Calculated properties

Task: estimate the DFT (r2SCAN) result for the Hf-Cr-In compound Hf4Cr2In5 in P2/m, #10.
Answer: electrons per atom (filled shells, In 5p) 2.2 and band centre from the Fermi level (filled shells, In 5p) -3.00 eV

Task: estimate the r2SCAN+SOC result for C4H9NO3 in P2_12_12_1, #19.
Answer: valence spin splitting 0.00 meV and conduction spin splitting 0.00 meV

Q: What does DFT (r2SCAN) give for K5In3F14 in P4/mnc?
A: The nearest neighbours (In–F) is 2.06 Å and the nearest neighbours (K–F) is 2.57 Å.

Task: estimate the r2SCAN+rVV10 result for CsYPuI6 (cesium yttrium plutonium iodide) in P312, #149.
Answer: distance to the next valence band of its spin 0.00 eV

Q: What does r2SCAN+rVV10 give for RbGdHgSe3 (rubidium gadolinium mercury selenide) in Cmcm, #63?
A: The mean electron mass is 0.28 m_e.

Task: estimate the DFT (r2SCAN) result for BiZrS2 in C2/c.
Answer: mean Bader charge (Bi) 0.40 e, mean Bader charge (Zr) 2.00 e and mean Bader charge (S) -1.20 e

Task: estimate the r2SCAN+U result for CuNb2O6 (copper niobium oxide) in P-1, #2.
Answer: quadrupole coupling size (Nb) 65.3 MHz and highest NQR line (Nb) 10.3 MHz

Task: estimate the DFT (r2SCAN) result for Ag4Ru6O19 (silver ruthenium oxide) in I23, #197.
Answer: energy of formation -0.72 eV/atom

Q: What does r2SCAN+U give for Ca1 Mn2 O4 Sb1 in C2/c, #15?
A: The mean Bader basin volume (Ca) is 11.5 Å³, the mean Bader basin volume (Mn) is 10.7 Å³, the mean Bader basin volume (Sb) is 20.0 Å³ and the mean Bader basin volume (O) is 13.6 Å³.

Q: What does DFT (r2SCAN) give for the Ca-Zr-Zn compound CaZr4Zn5 in P4/mmm, #123?
A: The absorption of a small sphere in water (400 to 700 nm) is 15 μm²/μm³ and the absorption of a small sphere in water (700 to 1350 nm) is 4.9 μm²/μm³.

Task: estimate the r2SCAN+rVV10 result for Tl3LaY2Se6 (thallium lanthanum yttrium selenide) in C2/m, #12.
Answer: hole mass (normal to the ab plane) 0.19 m_e, hole mass (along b) 0.46 m_e and hole mass (along a) 0.46 m_e

Task: estimate the DFT (r2SCAN) result for BiRuO4 (bismuth ruthenium oxide) in P2_1/c, #14.
Answer: mean electron mass 1.10 m_e

Q: What does r2SCAN+U give for CsMnF4 (cesium manganese fluoride) in P4/n, #85?
A: The elastic constant (C11) is 83.6 GPa, the elastic constant (C12) is 27.7 GPa, the elastic constant (C13) is 21.4 GPa, the elastic constant (C33) is 67.8 GPa, the elastic constant (C44) is 16.6 GPa and the elastic constant (C66) is 15.2 GPa.

Task: estimate the DFT (r2SCAN) result for La4RuSn8 in Pmm2.
Answer: electrons per atom (filled shells, Sn 5s) 1.4, band centre from the Fermi level (filled shells, Sn 5s) -7.03 eV, electrons per atom (filled shells, Sn 5p) 2.6 and band centre from the Fermi level (filled shells, Sn 5p) -2.10 eV

Task: estimate the r2SCAN+rVV10 result for elpasolite Cs2LiGdBr6.
Answer: magnetisation 0.24 T

Task: estimate the r2SCAN+U shifted to the HSE06 gap result for B2 Ba1 Mn1 O6 in R-3, #148.
Answer: refractive index at 589 nm (across c) 2.17 and refractive index at 589 nm (along c) 1.93

Q: What does DFT (r2SCAN) give for the Ti-V-Al compound Ti3VAl2 in Cmmm, #65?
A: The log moment slope with log volume is 4.06 and the hydrostatic bulk modulus is 122 GPa.

Q: What does r2SCAN+U+rVV10 give for CdMn2I6 (cadmium manganese iodide) in C2/m, #12?
A: The energy of formation is -0.72 eV/atom.

Task: estimate the r2SCAN+SOC result for V2MoRh in P4/mmm.
Answer: magnetic anisotropy constant -0.33 MJ/m³, magnetic anisotropy energy -0.038 meV per magnetic atom and spin magnetisation 0.21 T

Task: estimate the DFT (r2SCAN) result for the Cr-Ni-Pt compound CrNi14Pt in P4/mmm, #123.
Answer: sizes of spin moments (with spin-orbit coupling, Cr) 2.87 μB, sizes of spin moments (with spin-orbit coupling, Pt) 0.38 μB and net spin moment (with spin-orbit coupling) 13.61 μB per formula unit

Q: What does r2SCAN+U shifted to the HSE06 gap give for Mn2FeWO6 in P1?
A: The refractive index at 589 nm (at 27° from c) is 2.44, the refractive index at 589 nm (at 25° from a) is 2.57 and the refractive index at 589 nm (nearly perpendicular to the ac plane) is 2.65.

Task: estimate the r2SCAN+U result for Mn3 O16 P4 V1 in Pm, #6.
Answer: magnetisation 0.25 T

Task: estimate the DFT (r2SCAN) result for the Ho-Ga compound HoGa in Cmcm, #63.
Answer: states at the Fermi level per eV per atom of its element (Ho 5d) 0.77, states at the Fermi level per eV per atom of its element (Ga 4s) 0.008 and states at the Fermi level per eV per atom of its element (Ga 4p) 0.26

Task: estimate the r2SCAN+SOC result for Mg4GeSe6 in Cc.
Answer: r2SCAN gap with the coupling 1.54 eV